We ran r²SCAN on the La-Ir-Pt-Sn compound La$_3$IrPt$_2$Sn$_3$ (P$\bar{6}$2m, hexagonal) and found that its average imaginary part of the interband relative permittivity (800–2500 nm) is 16.

When strontium platinum germanide (Sr$_3$Pt$_4$Ge$_2$) (C2/m, monoclinic) is calculated with r²SCAN, the average imaginary part of the interband relative permittivity (800–2500 nm) is 26.

When niobium vanadium gold nitride (Nb$_2$VAuN) (P4/mmm, tetragonal) is calculated with r²SCAN, the average imaginary part of the interband relative permittivity (800–2500 nm) is 29.

We ran r²SCAN on VFePdPt (I-4m2) and found that its average imaginary part of the interband relative permittivity (800–2500 nm) is 40.

We ran r²SCAN on TiMo$_2$AlC$_2$ MAX phase and found that its average imaginary part of the interband relative permittivity (800–2500 nm) is 29.

We ran r²SCAN on the Y-Pt-Cu compound Y$_2$Pt$_3$Cu (P6$_3$/mmc, hexagonal) and found that its average imaginary part of the interband relative permittivity (800–2500 nm) is 40.

We ran r²SCAN on dysprosium nickel germanide (DyNiGe) (Pnma, orthorhombic) and found that its average imaginary part of the interband relative permittivity (800–2500 nm) is 19.

We ran r²SCAN on the Nb-Ru-Zn compound Nb$_5$Ru$_6$Zn (Cmmm, orthorhombic) and found that its average imaginary part of the interband relative permittivity (800–2500 nm) is 41.

We ran r²SCAN on zirconium titanium indium nitride (Zr$_2$TiInN) (P4/mmm, tetragonal) and found that its average imaginary part of the interband relative permittivity (800–2500 nm) is 33.

When the Sc-Rh-Al compound Sc$_3$RhAl$_2$ (P4/mmm, tetragonal) is calculated with r²SCAN, the average imaginary part of the interband relative permittivity (800–2500 nm) is 21.

We ran r²SCAN on the Pt-In-Al compound Pt$_9$In$_2$Al (P4/mmm, tetragonal) and found that its average imaginary part of the interband relative permittivity (800–2500 nm) is 26.

We ran r²SCAN on Zr3Ir2PdZn3 (P-62m) and found that its average imaginary part of the interband relative permittivity (800–2500 nm) is 44.

We ran r²SCAN on the Pt-Ga compound Pt$_3$Ga$_2$ (P6$_3$/mmc, hexagonal) and found that its average imaginary part of the interband relative permittivity (800–2500 nm) is 41.

We ran r²SCAN on CrNiIr2 (Pmmm) and found that its average imaginary part of the interband relative permittivity (800–2500 nm) is 75.

We ran r²SCAN+rVV10 on Nb$_2$PtSe$_4$S$_2$ (C2/m, monoclinic) and found that its average imaginary part of the interband relative permittivity (800–2500 nm) is 4.3.

We ran r²SCAN on the Sc-Hf-Zn compound ScHf$_2$Zn$_3$ (P4/mmm, tetragonal) and found that its average imaginary part of the interband relative permittivity (800–2500 nm) is 22.

We ran r²SCAN on hafnium vanadium germanide (HfV$_6$Ge$_6$) (P6/mmm, hexagonal) and found that its average imaginary part of the interband relative permittivity (800–2500 nm) is 42.

We ran r²SCAN on the Hf-Zr-Pd compound Hf$_2$ZrPd$_9$ (P4/mmm, tetragonal) and found that its average imaginary part of the interband relative permittivity (800–2500 nm) is 9.0.

When MgRh$_6$GeAs$_3$ (P$\bar{6}$m2, hexagonal) is calculated with r²SCAN, the average imaginary part of the interband relative permittivity (800–2500 nm) is 33.

We ran r²SCAN on yttrium platinum sulfide (Y$_4$PtS$_3$) (Cmmm, orthorhombic) and found that its average imaginary part of the interband relative permittivity (800–2500 nm) is 23.

We ran r²SCAN on scandium indium sulfide (Sc$_4$InS$_2$) (Cmcm, orthorhombic) and found that its average imaginary part of the interband relative permittivity (800–2500 nm) is 26.

When iridium palladium silicide (IrPdSi$_2$) (Pmc2$_1$, orthorhombic) is calculated with r²SCAN, the average imaginary part of the interband relative permittivity (800–2500 nm) is 14.

When the V-Zn compound VZn$_3$ (P4/mmm, tetragonal) is calculated with r²SCAN, the average imaginary part of the interband relative permittivity (800–2500 nm) is 28.

When the Sr-La-Au compound SrLa$_3$Au$_4$ (P4/mmm, tetragonal) is calculated with r²SCAN, the average imaginary part of the interband relative permittivity (800–2500 nm) is 24.